First-principles data

When PdB23Si8 (Cm) is calculated with r2SCAN meta-GGA, the calculated widest band gap in the vicinity of the Fermi level is 0.330 eV and the calculated energy gap between occupied and unoccupied states is 0.000 eV.